{"compound": "Zr₃Zn₃Ga", "space_group": "Imm2, no. 44", "method": "r²SCAN", "mean Bader charge (Zr) [e]": 1.16, "mean Bader charge (Zn) [e]": -0.88, "mean Bader charge (Ga) [e]": -0.86}
{"compound": "BaInAs", "space_group": "Pnma, no. 62", "method": "r²SCAN+rVV10", "mean Bader charge (Ba) [e]": 1.31, "mean Bader charge (In) [e]": 0.08, "mean Bader charge (As) [e]": -1.39}
{"compound": "Zr₂IrGa₈", "space_group": "P4/mmm, no. 123", "method": "r²SCAN", "mean Bader charge (Zr) [e]": 1.34, "mean Bader charge (Ir) [e]": -1.46, "mean Bader charge (Ga) [e]": -0.15}
{"compound": "MgZn₂S₃", "space_group": "Cmc2₁, no. 36", "method": "r²SCAN", "mean Bader charge (Mg) [e]": 1.68, "mean Bader charge (Zn) [e]": 0.97, "mean Bader charge (S) [e]": -1.21}